Computed values

Al2O3 (space group R-3c), corundum-type structure, in compression along [2-1-10], other stresses relaxed by r²SCAN → lowest vibrational frequency of a small supercell strained 12% in compression (rigid translations removed, imaginary shown as negative) 5.39 THz
SiO₂/GaN(11̄00) interface, Si atom (bonded to 3 O at 1.59 to 1.63 Å and 1 N at 1.77 Å; 0.8 Å into the amorphous SiO2 from the interface) in a stack by HSE (remark: one small model of the interface) → ground-state intrinsic atomic orbital (IAO) charge on the silicon atom 1.72 e
wurtzite GaN (space group P63mc), As on N's site next to a vacancy of N, in its lowest form at each charge by HSE (remark: not checked against measurements) → lowest principal value of the elastic dipole tensor for q = -1, EF = E_VBM (positive = expansive) 8.6 eV, intermediate principal double-force moment of the defect (elastic dipole, positive = expansive), charge -1, Fermi level at the top of the valence band 15.5 eV, largest eigenvalue of the defect force-dipole tensor at charge -1, with the Fermi level at the valence band edge (positive when the defect expands the lattice) 33.6 eV
oxygen vacancy near the a-HfO₂/a-In₂O₃ interface, 2.0 Å into the amorphous HfO2 from interface 1, total charge +1, reaction: H in the O vacancy → the vacancy + H on a nearby anion by r2SCAN + harmonic transition-state theory (remark: one path at one site in one model; the products have a lower arrangement; only H's modes are counted; no tunnelling; not checked against measurements) → hydrogen/deuterium rate ratio of the back reaction at 125 °C 5.4, hydrogen/deuterium rate ratio of the back reaction at 400 °C 2.8
ZnInGaO4 (space group R3m), Na on In's site by HSE → nearest-neighbor Na-O distance (charge state 0) 2.19 angstrom, off-centre displacement of the Na atom at charge 0 0.30 angstrom, nearest-neighbor Na-O distance (charge state -1) 2.29 angstrom, off-centre displacement of the Na atom at charge -1 0.08 angstrom, nearest-neighbor Na-O distance (charge state -2) 2.34 angstrom, off-centre displacement of the Na atom at charge -2 0.01 angstrom
(2×1)-reconstructed Si(100) surface with one Si–OH and one Si–H per dimer, all Si–OH on the same side of the row, C atom (in C9H24HfN3; bonded to 3 H and N; one of 3 alike) of the adsorbed product of the step O-H* + Hf(NEtMe)4 → O-Hf(NEtMe)3* + HNEtMe, coverage 0.85 per nm² by PBEsol ΔSCF on r2SCAN+rVV10 geometries (remark: not checked against measurements; the product may have lower forms) → ΔBE(C 1s) relative to C bonded to 3 H and 1 N in Hf(NEtMe)4(g) -0.27 eV
4H-SiC (space group P63mc), Mo on C's site, 4H polytype, hexagonal (h) C site, charge +2, Mo relaxed off the site, like an interstitial beside a vacancy, no free-carrier scattering, averaged over directions by HSE06 (partly with r2SCAN force constants) + T-matrix and Boltzmann transport (remark: the same calculation in r2SCAN missed its lab check on dopants that give free carriers; the defect's scattering is probably a little low; from a small supercell, whose images affect the defect strongly) → concentration of defects at which the phonon thermal conductivity at 300 K falls by 10% 1.5e+18 cm^-3, concentration of defects at which the phonon thermal conductivity at 300 K falls by 50% 2.2e+19 cm^-3
the gas-phase dissociative ionization e⁻ + HfF2(OH)2 → HfF(OH)2 + F⁺ + 2 e⁻ by r2SCAN-D4//ωB97X-D3(BJ) (remark: not checked against measurements) → thermochemical threshold Eth(0 K) 24.42 eV